Calculated properties

AlN (space group No. 186), cleavage fracture on a (10-10) plane decorated with Be_Al substitutional defects, hexagonal wurtzite, beryllium at 1.62 atoms per nm² or 1 per 4 primitive cells in the plane, uncharged cell, split between atomic planes 1.79 Å apart exposing Al and N on both surfaces, Be on the relaxed free surface after separation by r²SCAN (remark: may depend on the slab's thickness; may be a surface state) → vacuum-referenced binding energy of the highest occupied state of the Be-bearing face 5.64 eV
WSe2 (space group P63/mmc), (0001) surface, 2H polytype, 26.3 Å slab, relaxed in the 1×1 cell, cut between atomic planes 3.25 Å apart, with Se outermost on both sides by r2SCAN+rVV10 (remark: may be a surface state) → E_vac − E_HOMO 5.09 eV
CdTe(111) slab (space group No. 216), stepped slab, thickness 18.9 Å, in-plane cell 9.27 Å × 9.27 Å, cell angle 60° by r²SCAN (remark: may depend on the slab's thickness; may be a surface state) → depth of the highest filled level below the vacuum level (the lower of its 2 distinct values) 5.06 eV, depth of the highest filled level below the vacuum level (the higher of its 2 distinct values) 5.27 eV
Si (space group Fd-3m), cleavage through a sheet of interstitial F in the (111) plane, 1.95 F per nm² or 1 per 4 primitive cells of the plane, neutral cell, cut between atomic planes 2.36 Å apart, with F on the relaxed surface after cleaving by r²SCAN (remark: may depend on the slab's thickness; may be a surface state) → vacuum-referenced binding energy of the highest occupied state of the F-bearing face 5.41 eV
MgF2 (space group P42/mnm), (001) surface, rutile-type structure, 18.2 Å slab, relaxed in the 1×1 cell, cut between atomic planes 1.52 Å apart, with Mg and F outermost on both sides by r²SCAN (remark: may be a surface state) → E_vac − E_HOMO 8.14 eV
GaN(11-20) slab (space group No. 186), WZ phase, relaxed (1×1) slab of thickness 19.1 Å, interlayer distance at the cut 1.59 Å, both surfaces Ga–N terminated by r²SCAN (remark: may be a surface state) → E_vac − E_HOMO 6.05 eV
ClNa(210) slab (space group No. 225), bulk cleaved between atomic layers separated by 1.25 Å, 16.3 Å slab with Na and Cl in each outermost layer, after relaxation in the 1×1 in-plane cell by r²SCAN (remark: may be a surface state) → E_vac − E_HOMO 6.95 eV
MgO(311) slab (space group No. 225), stepped slab, thickness 16.4 Å, in-plane cell 5.14 Å × 5.93 Å, cell angle 107° by r²SCAN (remark: may depend on the slab's thickness; may be a surface state) → E_vac − E_HOMO 4.39 eV